Computed values

Q: What does a mean-field microkinetic model on rev-vdW-DF2 (worse than guessing on published processes) give for thermal HfSi ALD on Si-terminated HfSi(210) (b < c < a) using a HfI4/SiH3Cl pulse sequence (doses: 10 Pa for 2 s then 100 Pa for 10 s, with 5 s purges) (remark: this model missed its lab check; some by-products' volatility is assumed; no growth of HfSi; that may be false, as this functional puts deposition too far uphill)?
A: The net Hf gain per ALD cycle at a substrate temperature of 400 °C is 0.00 atoms/nm² and the net Si gain per ALD cycle at a substrate temperature of 400 °C is 0.00 atoms/nm².